Computed values

According to r²SCAN, YAlGa4N6 (Cm) (remark: doubtful: it includes the strain energy of another functional's geometry) has an energy of formation of -0.91 eV/atom.
According to LDA, ordered Ga₀.₅Al₀.₅N (No. 160) (remark: doubtful: it includes the strain energy of another functional's geometry) has an energy of formation of -1.28 eV/atom.
According to rVV10, 1T-CrSe₂ has an energy of formation of -0.42 eV/atom.
At the MACE-MPA-0 (machine-learned potential) level, Ga₂InP₃ (No. 146) shows an energy of formation of -0.34 eV/atom.
According to SevenNet-0 (machine-learned potential), Pb₂OBr₂ (No. 65) has an energy of formation of -0.94 eV/atom. In the lab, Pb2OBr2 (phase not stated) shows a formation enthalpy of -511.7 kJ/mol, or -1.061 eV/atom (298 K).
According to PBE, Ho3DyMn4P4 (Pmmn) has an energy of formation of -0.80 eV/atom.
At the PBE level, GaAl2BN4 (Pm) shows an energy of formation of -0.88 eV/atom.
According to WC, ordered Sn₀.₅Ge₀.₅ (No. 216) has an energy of formation of 0.02 eV/atom.
According to PBE+D3(BJ), Zn₂PBr (No. 156) has an energy of formation of -0.40 eV/atom.
At the r²SCAN level, MnGeO₄ (No. 65) (remark: not the ground state; doubtful: it includes the strain energy of another functional's geometry) shows an energy of formation of -1.94 eV/atom.
At the optB86b-vdW level, honeycomb IrNa₂O₃ (remark: doubtful: it includes the strain energy of another functional's geometry) shows an energy of formation of -1.37 eV/atom.
According to PBE, Fe2Co2SbAs (F-43m) has an energy of formation of -0.03 eV/atom.
At the PBE+U level, Cr₄Cs₂O₇ (No. 8) shows an energy of formation of -1.94 eV/atom.
According to LDA, CuAgLiSe₂ (No. 12) (remark: doubtful: it includes the strain energy of another functional's geometry) has an energy of formation of -0.19 eV/atom.
According to PBE+D3(BJ), W4Se3Te5 (Pm) has an energy of formation of -0.19 eV/atom.
At the LDA level, ZrHfSi₂O₈ (No. 82) shows an energy of formation of -3.60 eV/atom.
At the AM05 level, PtFe₃B₂ (No. 42) (remark: doubtful: it includes the strain energy of another functional's geometry) shows an energy of formation of -0.27 eV/atom.
According to MACE-MPA-0 (machine-learned potential), a two-dimensional structure of ordered Hf₀.₅Zr₀.₅Se₂ has an energy of formation of -1.35 eV/atom.
According to revPBE, NbTiC₂ (No. 123) has an energy of formation of -0.80 eV/atom.
According to PBE, Ag₂Li (No. 189) has an energy of formation of -0.18 eV/atom.
According to PBE, Ba3Ni4Si16 (I4/mmm) has an energy of formation of -0.26 eV/atom.
According to PBEsol, NiFeB₈ (No. 12) has an energy of formation of 0.05 eV/atom.
At the PET-MAD-S 1.6+D3(BJ) (machine-learned potential) level, ZrHf₂S₂Se₄ (No. 8) shows an energy of formation of -1.67 eV/atom.
At the PBE+U level, Cr₃V₂Ba₅O₁₄ (No. 156) shows an energy of formation of -2.71 eV/atom.